Au2CuSn3 [No. 182], (11-20) surface plane, slab thickness = 7.4 Å by PET-MAD-S 1.6 (machine-learned potential) → specific surface energy 0.7 J/m²
InTaO4 [C2/m], (001) surface, 13.2 Å film by r²SCAN → specific surface energy 1.2 J/m²
Rh5V4 [No. 139], (100) surface plane, slab thickness = 8.0 Å by HSE (remark: doubtful: it includes the strain energy of another functional's geometry) → specific surface energy 2.6 J/m²
Ge2Rh5Si [No. 55], (100) surface plane, slab thickness = 10.7 Å by GGA-PBEsol → specific surface energy 1.9 J/m²